Calculated properties

## ordered Al₀.₇₅In₀.₂₅P₀.₂₅As₀.₂₅Sb₀.₅ (Amm2)
PBEsol+D3(BJ)-ATM results
longitudinal speed of sound in a polycrystal: 4.924 km/s
transverse speed of sound in a polycrystal: 2.672 km/s
elastic Debye temperature: 300.8 K

## Ag₄Al intermetallic (C2/m)
DFT-PBEsol results
longitudinal speed of sound in a polycrystal: 4.051 km/s
transverse speed of sound in a polycrystal: 1.657 km/s
elastic Debye temperature: 220.2 K